lutetium-doped wurtzite Al0.83Sc0.17N (8.33% of cation sites), no applied stress, one SQS realization with cell contents Al36Sc8Lu4N48; PBEsol; static dielectric constant in the c-plane, strain-clamped: 9.55; static dielectric constant along c at fixed strain: 12.64
lithium- and phosphorus-codoped wurtzite AlN, with 12.5% and 12.5% of cation sites occupied, respectively, no applied stress, one SQS realization with cell contents Al36Li6P6N48; HSE06; static dielectric constant in the c-plane, strain-clamped: 9.29; static dielectric constant along c at fixed strain: 11.11
calcium- and hafnium-codoped wurtzite Al0.67Sc0.33N, with 2.08% and 2.08% of cation sites occupied, respectively, no applied stress, one SQS realization with cell contents Al30Sc16HfCaN48; HSE06; static dielectric constant in the c-plane, strain-clamped: 9.40; static dielectric constant along c at fixed strain: 13.20
calcium- and titanium-codoped wurtzite Al0.75Sc0.25N, with 8.33% and 8.33% of cation sites occupied, respectively, no applied stress, one SQS realization with cell contents Al28Sc12Ti4Ca4N48; PBEsol; static dielectric constant in the c-plane, strain-clamped: 10.82; static dielectric constant along c at fixed strain: 15.34
indium-doped wurtzite Al0.67Sc0.33N (2.08% of cation sites), no applied stress, one SQS realization with cell contents Al31Sc16InN48; r2SCAN; static dielectric constant in the c-plane, strain-clamped: 9.54; static dielectric constant along c at fixed strain: 12.89
beryllium- and silicon-codoped wurtzite GaN, with 25% and 25% of cation sites occupied, respectively, no applied stress, one SQS realization with cell contents Ga24Be12Si12N48; HSE06 (remark: not checked against measurements); static dielectric constant in the c-plane, strain-clamped: 9.78; static dielectric constant along c at fixed strain: 10.58
neodymium-doped wurtzite GaN (25% of cation sites), no applied stress, one SQS realization with cell contents Ga36Nd12N48; HSE06 (remark: not checked against measurements); static dielectric constant in the c-plane, strain-clamped: 11.99; static dielectric constant along c at fixed strain: 14.35
lanthanum-doped wurtzite Ga0.75Sc0.25N (4.17% of cation sites), no applied stress, one SQS realization with cell contents Ga34Sc12La2N48; LDA (remark: not checked against measurements); static dielectric constant in the c-plane, strain-clamped: 11.51; static dielectric constant along c at fixed strain: 14.21